{"formula": "Sc2Ir3Zn", "sg": "P-3m1", "xc": "GGA-PBEsol", "E_f [eV atom⁻¹]": -0.7}
{"formula": "hexagonal Ti2PtLiIn2", "sg": "P-6m2", "xc": "HSE", "E_f [eV atom⁻¹]": -0.4}
{"formula": "tetragonal AgTaF6", "sg": "P42/mcm", "xc": "r²SCAN", "E_f [eV atom⁻¹]": -3.0}
{"formula": "tetragonal KLiZnSe2", "sg": "I-4m2", "xc": "PET-OMat-S (machine-learned potential)", "E_f [eV atom⁻¹]": -1.1}
{"formula": "tetragonal Ti2Rh2AsP", "sg": "P-4m2", "xc": "MS2", "remark": "doubtful: it includes the strain energy of another functional's geometry", "E_f [eV atom⁻¹]": -0.9}
{"formula": "tetragonal Zr2CuHg", "sg": "P4/mmm", "xc": "r²SCAN", "E_f [eV atom⁻¹]": -0.1}
{"formula": "tetragonal Cs2Ca2AsSb", "sg": "P4mm", "xc": "mBEEF", "E_f [eV atom⁻¹]": -0.9}
{"formula": "trigonal Ni2Ga2Sn", "sg": "P-3m1", "xc": "LDA", "E_f [eV atom⁻¹]": -0.3}
{"formula": "monoclinic LuScNb2O8", "sg": "Cm", "xc": "r²SCAN", "E_f [eV atom⁻¹]": -3.3}
{"formula": "cubic Sc2RuNi", "sg": "Fm-3m", "xc": "TPSS", "E_f [eV atom⁻¹]": -0.5}
{"formula": "rhombohedral MgCd4S5", "sg": "R3m", "xc": "r2SCAN+rVV10", "E_f [eV atom⁻¹]": -1.0}
{"formula": "orthorhombic GaAl2Sb3", "sg": "C2221", "xc": "GGA-PBEsol", "E_f [eV atom⁻¹]": -0.1}
{"formula": "LiYSeTe", "sg": "P3m1", "xc": "GGA-PBEsol", "E_f [eV atom⁻¹]": -1.5}
{"formula": "AgTlSnClF5", "sg": "P1", "xc": "LDA", "remark": "doubtful: it includes the strain energy of another functional's geometry", "E_f [eV atom⁻¹]": -1.9}
{"formula": "tetragonal HfSiS4", "sg": "I41/amd", "xc": "HSE", "E_f [eV atom⁻¹]": -1.1}
{"formula": "hexagonal TaSnSe2", "sg": "P-6m2", "xc": "PET-MAD-S 1.6 (machine-learned potential)", "E_f [eV atom⁻¹]": -0.7}
{"formula": "Pb4Hg2SnTe7", "sg": "R3m", "xc": "MACE-MPA-0 (machine-learned potential)", "E_f [eV atom⁻¹]": -0.3}
{"formula": "Ga7N3Sb3As", "sg": "P1", "xc": "GGA-PBEsol", "E_f [eV atom⁻¹]": -0.1}
{"formula": "rhombohedral MgHg2ZnTe4", "sg": "R3m", "xc": "MACE-MPA-0 (machine-learned potential)", "E_f [eV atom⁻¹]": -0.4}
{"formula": "trigonal Ni2Zn2Ge", "sg": "P-3m1", "xc": "AM05", "remark": "doubtful: it includes the strain energy of another functional's geometry", "E_f [eV atom⁻¹]": -0.2}
{"formula": "trigonal Sc5FeS6", "sg": "P-31m", "xc": "GGA-PBEsol", "remark": "not the ground state", "E_f [eV atom⁻¹]": -1.7}
{"formula": "orthorhombic LaYCu2", "sg": "Amm2", "xc": "SevenNet-0 (machine-learned potential)", "E_f [eV atom⁻¹]": -0.2}
{"formula": "orthorhombic ScMoN3", "sg": "Ama2", "xc": "WC", "remark": "doubtful: it includes the strain energy of another functional's geometry", "E_f [eV atom⁻¹]": -0.9}
{"formula": "trigonal AlSnO3", "sg": "P-31m", "xc": "rev-vdW-DF2", "remark": "doubtful: it includes the strain energy of another functional's geometry", "E_f [eV atom⁻¹]": -2.4}